Computed values

We ran DFT-r2SCAN on Mn1 S5 Se1 Ti2 (space group No. 8) (remark: doubtful: it includes the strain energy of another functional's geometry) and found that its E_mix (ref. Ti₂MnSe₆ and Ti₂MnS₆, both C2/m) is -7.449 meV atom⁻¹.